[GGA-PBEsol] InGaZnO₄ (No. 160), cadmium dopant on a gallium site, 1 in every 4 substituted: ΔE_sub = 3.88 eV
[GGA-PBEsol] ordered Sc₀.₅In₀.₂₅Ga₀.₂₅N (No. 139): cell volume per atom = 11.3 Å3/atom
[BLYP] Ta₃V (No. 10), neutral vacancy on the tantalum sublattice (14-fold site), biaxially strained by -0.8% in the (001) plane ({211} in cubic notation), cell of 32 atoms: density of states within about 0.4 eV of the Fermi energy = 1.332 states/eV per atom
[GGA-PBE] (0001)-oriented Mn₃Ge surface (No. 194), thickness t = 6.3 Å: average distance from each atom to its closest neighbor = 2.509 Å, distance between the top and bottom atomic planes of the slab = 4.523 Å, shortest interatomic distance d_min = 2.481 Å
[GGA-PBEsol] (1 1 0)-oriented LaPt₂Si₂ surface (No. 129), thickness t = 4.3 Å: E_surf = 1.47 J/m2
[PBE+D3(BJ)] In₂GaSe₃ (No. 8), two-dimensional (2D) nanosheet, 2L: electron effective mass = 0.15 m_e
[rVV10] (1 0 0)-oriented Li₂HfO₃ surface (No. 12), thickness t = 14.0 Å: valence band maximum below the vacuum level = 6.12 eV
[SevenNet-l3i5 (machine-learned potential)] Au₂InGa₂ (No. 194): cell volume per atom = 21.3 Å3/atom
[LDA] ordered W₀.₂₅Mo₀.₇₅Se₀.₅Te₁.₅ (No. 156), antimony dopant on a tellurium site (site 4 of 6), 1 in every 18 substituted (remark: doubtful: it includes the strain energy of another functional's geometry): ΔE_sub = 1.12 eV
[SevenNet-l3i5 (machine-learned potential)] (1 0 0)-oriented ThCo₂Sn₂ surface (No. 129), thickness t = 8.8 Å: E_surf = 0.89 J/m2
[GGA-PBE] Pt2Al3 (P-3m1), Ga substituting for Al (11-fold site), 1 in 18: density of states within about 0.4 eV of the Fermi energy = 0.192 states/eV per atom
[RPBE] (1 1 1)-oriented fcc Cu surface, thickness t = 8.3 Å: E_surf = 1.44 J/m2 [experiment: Cu (Fm-3m): mean surface energy = 1.725 J/m² (crystal-vapour)]
[GGA-PBE] (112̄0)-oriented Ag₂CuIn surface (No. 156), thickness t = 8.9 Å (remark: doubtful: it includes the strain energy of another functional's geometry): E_surf = 0.46 J/m2
[PET-MAD-S 1.6 (machine-learned potential)] TaSe2 (P63/mmc), P substituting for Se, 1 in 16 (remark: doubtful: it includes the strain energy of another functional's geometry): ΔE_sub = 1.20 eV
[GGA-PBEsol] Pb5S2Se2Te (I4mm), (100) surface, 4.3 Å film: average distance from each atom to its closest neighbor = 2.801 Å, distance between the top and bottom atomic planes of the slab = 3.385 Å, shortest interatomic distance d_min = 2.714 Å
[MACE-MPA-0 (machine-learned potential)] LaAlO₃ (No. 74), neutral vacancy on the lanthanum sublattice, 40-atom supercell, referenced to the pure elements: defect formation energy = 11.42 eV
[LAK] (0 1 0)-oriented CsHClF surface (No. 46), thickness t = 6.9 Å: calculated direct band gap = 5.786 eV
[r²SCAN] SnGe₂Sb₆S₃Te₉ (No. 8), neutral vacancy on the tellurium sublattice (site 6 of 6), 42-atom supercell, referenced to the pure elements (remark: doubtful: it includes the strain energy of another functional's geometry): defect formation energy = 1.54 eV
[GGA-PBEsol] In (Fm-3m), (001) surface, 7.0 Å film (remark: doubtful): density of states within about 0.2 eV of the Fermi energy = 0.380 states/eV per atom
[HSE06] BiScSb₂Se₂Te₄, two-dimensional (2D) nanosheet: calculated Eg = 1.27 eV
[GGA-PBEsol] HfPtGe₂ (No. 31): density of states within about 0.2 eV of the Fermi energy = 0.366 states/eV per atom
[PBE+D3] In2SeS (R3m), sheet, 1 layer: hole conductivity effective mass (directional harmonic mean) = 3.958 m_e
[GGA-PBE] (1 0 0)-oriented In₃P₂Sb surface (No. 119), thickness t = 6.5 Å: conduction band minimum below the vacuum level = 4.45 eV
[GGA-PBE] Ta₂GaAg₅ (No. 115) (remark: doubtful: the cell and its end members may not have kept one structure): mixing energy relative to TaGa₃ and TaAg₃ in the I4/mmm structure = 16.89 meV/atom
[vdW-DF-cx] YCl₃ (No. 12) (remark: doubtful): hole conductivity effective mass (directional harmonic mean) = 1.764 m_e
[GGA-PBEsol] CsRbPtCl6 (F-43m): longitudinal sound velocity vl (polycrystalline) = 2.318 km s⁻¹, polycrystalline shear wave velocity = 1.323 km s⁻¹, elastic Debye temperature θD = 143.8 K
[r²SCAN] ordered Ta₀.₅Nb₀.₅P (No. 8): density of states within about 0.4 eV of the Fermi energy = 0.186 states/eV per atom
[SCAN] 2H-WTe2 (P63/mmc), sheet, 3 layers: conduction band minimum below the vacuum level = 3.71 eV
[GGA-PBEsol] Cd3SeTe2 (I-4m2), (100) surface, 6.8 Å film: E_surf = 0.31 J/m2
[GGA-PBE] NiPt₃Pd₂Au₂ (No. 42): mean interatomic distance between nickel and its 12 nearest neighbouring atoms = 2.800 Å
[r²SCAN] (112̄0)-oriented TiTaC surface (No. 156), thickness t = 6.1 Å: density of states within about 0.2 eV of the Fermi energy = 0.726 states/eV per atom
[PET-OMat-S (machine-learned potential)] PtNi₄Al₅ (No. 123): lowest optical-branch frequency at the BZ center (negative for an imaginary mode) = 62.15 1/cm